Simulation summary

La2Pd5Au12 in R-3m, No. 166 / r2SCAN meta-GGA / average QTAIM charge of La: 1.80 e / average QTAIM charge of Pd: -0.09 e / average QTAIM charge of Au: -0.27 e
SrCa2PuSe4 in P2/m, No. 10 / r²SCAN+rVV10 / average QTAIM charge of Sr: 1.46 e / average QTAIM charge of Ca: 1.48 e / average QTAIM charge of Pu: 1.48 e / average QTAIM charge of Se: -1.48 e